{"formula": "SiGe etching by aqueous HF2⁻ plus NH4⁺ (cluster SiH2(OH)-GeH3, Si-Ge bond broken)", "case": "3 more waters included explicitly, 1 mol dm⁻³ etchant with its components already associated, proceeds associatively", "xc": "ωB97M-V/SMD//B3LYP-D4", "remark": "this method missed its lab check", "electronic energy of the reactant complex relative to the separated reactants [kJ/mol]": -34.2, "electronic energy of the first transition state relative to the separated reactants (Si-F forms and 2 H transfers) [kJ/mol]": 6.0, "electronic energy of the first intermediate relative to the separated reactants (adduct) [kJ/mol]": -21.1, "electronic energy of the second transition state relative to the separated reactants (Si-Ge breaks) [kJ/mol]": -3.5, "electronic energy of the second intermediate relative to the separated reactants (with the bond broken and a new group on the center) [kJ/mol]": -16.7, "electronic energy of the third transition state relative to the separated reactants (3 H transfers) [kJ/mol]": 1.7}
{"formula": "splitting of surface-bound NH into hydrogen and nitrogen adatoms on the (321) face of molybdenum already carrying 14.4 NH per square nanometer", "case": "surface cell area 1.11 nm²", "xc": "RPBE//rev-vdW-DF2", "remark": "the layer rearranges into a higher form than its reference, and a lower one may exist; the search may have missed a lower arrangement of the layer", "activation barrier from the adsorbed reactant [eV]": 0.89, "reverse activation barrier from the separately adsorbed products [eV]": 1.44, "energy of the transition state less that on the clean surface, both relative to the gas [eV]": 0.79}
{"formula": "θ-Al2O3", "sg": "C2/m", "case": "vacant Al site complexed with a Ga substitutional on Al, charge -2, spin 1/2, on the Al site with 4 O at a mean 1.77 Å and the Al site with 4 O at a mean 1.77 Å, about C1 symmetry, nucleus: Al with 6 O at 1.84 to 2.05 Å, 1.89 Å from the atom with the most spin", "xc": "DD-PBE0 on HSE06 geometries", "remark": "the isotropic part lacks core polarization", "isotropic ²⁷Al hyperfine coupling a [MHz]": -25.1, "axial ²⁷Al hyperfine coupling b (A∥ = a + 2b) [MHz]": 1.19}
{"formula": "substitutional C on the Si site near the SiO2/4H-SiC(11-20) interface", "case": "4-coordinated site (all O) in amorphous SiO2, 4.8 Å away from interface 2", "xc": "HSE", "remark": "one site in one model", "net spin moment (charge state 0) [μB]": 0.00, "length of the C atom's shortest bond, to O (charge state 0) [Å]": 1.371, "intrinsic atomic orbital (IAO) charge of the C atom (charge state 0) [e]": 0.80}
{"formula": "Si2Cl6* dissociation to 2 SiCl3* on NiSi2(111) (Si-terminated) with a preadsorbed CH2CHCH2 coverage of 5.2 nm⁻²", "case": "surface cell area 1.15 nm²", "xc": "harmonic transition-state theory on optB88-vdW//rev-vdW-DF2", "remark": "the same calculation in rev-vdW-DF2 missed its lab check on clean surfaces' barriers; the surface itself rearranges; the layer has a lower arrangement that the search missed; the barrier may be too high, as the path starts above the reactants' lowest state; the layer rearranges into a higher form than its reference, and a lower one may exist; the search may have missed a lower arrangement of the layer; the barrier may be too low, as DFT didn't follow the whole path; may be too fast, as any rise to the separated fragments isn't counted", "log10 of the forward rate constant in s⁻¹ (200 °C)": -60.8, "log10 of the forward rate constant in s⁻¹ (300 °C)": -48.1, "log10 of the forward rate constant in s⁻¹ (400 °C)": -39.1}
{"formula": "pristine AlN(11-20)", "case": "reaction CBr4(g) → CBr3* + Br* (dissociative adsorption; CBr3 goes to the N atom and Br to the Al atom) at two bonded surface atoms (bare Al and bare N), 1.07 nm² supercell", "xc": "rev-vdW-DF2//r2SCAN+rVV10", "remark": "not checked against measurements", "adsorption energy before reaction (negative if bound) [eV]": -1.07, "reaction energy (from the separated reactants to the product) [eV]": -3.33}
{"formula": "gaseous Cu(thd)2⁺", "case": "triplet, cation of: bis(2,2,6,6-tetramethyl-3,5-heptanedionato)copper", "xc": "ωB97X-D3(BJ)", "remark": "a ground state's spin is unsure", "shortest Cu-O distance (center to ligand) [Å]": 1.857, "longest Cu-O distance (center to ligand) [Å]": 2.006, "smallest O-Cu-O angle [degrees]": 87, "largest O-Cu-O angle [degrees]": 175}
{"formula": "Ge(100)-(2×1), with one F on each dimer atom", "case": "etch step (*Ge)GeF3 + F2(g) → *GeF + GeF4(g) (F2 breaking the last Ge-Ge back bond; once the site has reacted with 2 F2), 1.28 nm² cell", "xc": "r2SCAN+rVV10", "remark": "may include the relief of strain in an etched pit", "zero-point correction to the reaction energy (from the separated reactants to the separated products) [eV]": 0.04}